DFT results

| Formula | Space group | System | Functional | Remark | Result |
|---|---|---|---|---|---|
| Sc3In3Ga2N8 | Pm | Al substituting for In (site 3 of 3), 1 in 6 | PET-OMAD-S (machine-learned potential) | - | energy of substitution -2.77 eV |
| MoN (molybdenum mononitride) | P3m1 | N-site Br, 1 in 18 | HISS | - | density of states within about 0.4 eV of the Fermi energy 0.323 states/eV per atom |
| Zr₂TiSe₆ | P3̄m1 | neutral H interstitial defect, 36-atom cell, from the pure elements | optB88-vdW | doubtful: it includes the strain energy of another functional's geometry | formation energy 2.34 eV |
| Y8Si3Te3Se | R-3m | neutral Te vacancy, 30-atom cell | DFT-r2SCAN | - | avg. 1NN radial relaxation around the defect (+ outward, − inward) -0.052 angstrom; max. displacement of host atoms 0.075 angstrom |
| W4Mo3 | R3m | - | PET-OMat-S (machine-learned potential) | without LO-TO splitting | highest phonon wavenumber at q = 0 (without LO–TO splitting) 225 1/cm |
| NaBeP | P4/nmm | (100) surface, 7.5 Å film | DFT-HSE06 | - | theoretical band gap 1.84 eV |
| NbW₂Mo | Fm3̄m | (1 1 0) surface, 4.5 Å film | HSEsol+SOC | - | WF 4.60 eV |
| Al₃AsSb₂ | I4̄m2 | As-site Ge, 1 in 9 | DFT-PBEsol | doubtful | net μ_spin per cell 0.221 μB; largest atomic spin magnetic moment 0.029 μB |
| Pt4In | I4/m | - | r2SCAN+SOC | doubtful: it includes the strain energy of another functional's geometry | formation energy from the elements -0.26 eV atom⁻¹ |
| Mg₂C₃ (magnesium sesquicarbide) | Pnnm | Mg-site Pb, 1 in 16 | DFT (LDA) | doubtful: it includes the strain energy of another functional's geometry | energy of substitution 3.48 eV |
| FePd₂O₆ | - | neutral Fe vacancy in a sheet, 36-atom cell, from the pure elements | r2SCAN+rVV10 | - | formation energy 6.35 eV |
| ordered Hg₀.₅Zn₀.₅Se | - | slab model of the (100) surface, about 11 Å thick ({10-10} on the underlying hexagonal axes), with Te for the outermost Se | DFT-PBEsol | - | E_vac − E_CBM 4.38 eV |
| Ag2NiAlTe4 | C2 | - | PET-OMat-S (machine-learned potential) | - | cell volume per atom 29.3 Å³/atom |
| Ti₃WIr₂ | P4/mmm | (1 1 0) surface, 8.8 Å film | DFT-PBEsol | - | WF 4.51 eV |
| BaRhTeO₆ | P312 | - | WC | - | magnetic moment per atom 0.11 μB per atom |
| La₈AsSe₄S₃ | R3̄m | La-site Sr (next to 3 S and 3 Se), 1 in 16 | rMS-RPBEl | - | density of states within about 0.4 eV of the Fermi energy 0.484 states/eV per atom |